- monoclinic Cd₈Se₅Te₃ (No. 6), point defect V_Cd⁰ (site 4 of 8), pure-element reservoirs, 32-atom supercell: PBEsol energy of formation 2.74 eV
- trigonal Zn₆S₅Se (No. 157), point defect V_Zn⁰ (site 1 of 3), pure-element reservoirs, 36-atom supercell: PBEsol energy of formation 4.00 eV
- In3Al5N6P2 (P3m1), neutral In interstitial, 64-atom cell, from the pure elements: r²SCAN+D3(BJ) energy of formation 5.04 eV
- monoclinic Mg₇YZn₅ (No. 8), point defect V_Mg⁰ (next to 6 Mg, 2 Y and 4 Zn), pure-element reservoirs, 26-atom supercell: PBEsol energy of formation 0.72 eV
- Ca4LuB3O10 (Cm), neutral B vacancy (site 2 of 2), 36-atom cell, from the pure elements: HSE06 energy of formation 9.48 eV
- trigonal Na₂LiRhH₆ (No. 164), point defect V_Li⁰, pure-element reservoirs, 60-atom supercell: SevenNet-l3i5+D3(BJ) (machine-learned potential) energy of formation 1.63 eV
- rhombohedral Al₅As₂Sb₃ (No. 160), point defect As_Sb⁰ (site 2 of 3), pure-element reservoirs, 40-atom supercell: r²SCAN energy of formation -0.70 eV
- hexagonal BaPd₆Si₄ (No. 187), point defect V_Si⁰ (9-fold site), pure-element reservoirs, 33-atom supercell: PBEsol energy of formation 2.19 eV
- rhombohedral La₃SeO₃ (No. 148), point defect V_Se⁰, pure-element reservoirs, 28-atom supercell: HSE06 (remark: doubtful: it includes the strain energy of another functional's geometry) energy of formation 4.89 eV
- monoclinic Ge₇Si₂C₃ (No. 8), point defect V_Ge⁰ (site 1 of 7), pure-element reservoirs, 36-atom supercell: r²SCAN energy of formation 1.09 eV
- monoclinic Ca₂VO₃ (No. 12), point defect v_Ca⁰, pure-element reservoirs, 48-atom supercell: r²SCAN+D3(BJ)-ATM energy of formation 3.40 eV
- W3MoS6Se2 (P-6m2), neutral S vacancy (site 3 of 3), 36-atom cell, from the pure elements: HSE06 (remark: doubtful: it includes the strain energy of another functional's geometry) energy of formation 3.18 eV
- tetragonal WCr₂PtN (No. 123), point defect Cr_W⁰, pure-element reservoirs, 40-atom supercell: r²SCAN energy of formation -1.08 eV
- La2NiTiO6 (R-3), neutral O vacancy, 30-atom cell, from the pure elements: PBEsol (remark: not the ground state; doubtful) energy of formation 4.53 eV
- tetragonal IrAlO₄ (No. 109), point defect Nᵢ⁰, pure-element reservoirs, 48-atom supercell: PET-MAD-S 1.6 (machine-learned potential) (remark: doubtful) energy of formation 3.90 eV
- orthorhombic Cd₆Se₅Te (No. 25), point defect V_Cd⁰ (site 4 of 4), pure-element reservoirs, 24-atom supercell: TM (remark: doubtful: it includes the strain energy of another functional's geometry) energy of formation 3.21 eV
- Mg2PdGa8 (P4/mmm), neutral Ga interstitial, 33-atom cell, from the pure elements: PBEsol energy of formation 0.73 eV
- Ga4Al4N5As3 (Cm), neutral Ga-on-As antisite (next to 4 Ga), 32-atom cell, from the pure elements: TM (remark: doubtful: it includes the strain energy of another functional's geometry) energy of formation 0.87 eV
- tetragonal TiVAl₂ (No. 123), point defect v_Al⁰, pure-element reservoirs, 36-atom supercell: rev-vdW-DF2 (remark: doubtful: it includes the strain energy of another functional's geometry) energy of formation 2.83 eV
- tetragonal ZrPd₁₄Au (No. 123), point defect Cᵢ⁰, pure-element reservoirs, 32-atom supercell: GAM (remark: doubtful: it includes the strain energy of another functional's geometry) energy of formation 1.73 eV
- monoclinic Ir₃Rh (No. 12), point defect V_Ir⁰ (site 3 of 3), 32-atom supercell, Ir-rich conditions: PET-OMAD-S (machine-learned potential) energy of formation 1.95 eV
- monoclinic IrAsTe (No. 14), point defect V_Ir⁰, pure-element reservoirs, 24-atom supercell: optB88-vdW (remark: doubtful: it includes the strain energy of another functional's geometry) energy of formation 2.50 eV
- orthorhombic sodium iodate (No. 62), point defect V_Na⁰, pure-element reservoirs, 40-atom supercell: LDA (remark: doubtful: it includes the strain energy of another functional's geometry) energy of formation 5.06 eV
- La3Ni2N3P2 (I4/mmm), neutral N vacancy (next to 1 P), 50-atom cell, from the pure elements: PBEsol energy of formation 2.00 eV